Calculated properties

## monoclinic potassium hexabromostannate
DFT-PBE results
energy difference ΔE with respect to the P4/mnc phase: -8.24 meV per atom

## monoclinic potassium hexachlorostannate
rSCAN results
remark: doubtful: it includes the strain energy of another functional's geometry
energy difference ΔE with respect to the P4/mnc phase: -3.37 meV per atom